DFT results

diamond cubic Si (Fd-3m), interstitial Al, charge +2, 1 unpaired electron by r2SCAN -> distance from Al to Si (the 4 nearest Si) 2.48 Å, stretching force constant between Al and Si (the 4 nearest Si) 5.1 eV/Å², distance from Al to Si (the 5th to 10th nearest Si) 2.76 Å, stretching force constant between Al and Si (the 5th to 10th nearest Si) 1.8 eV/Å²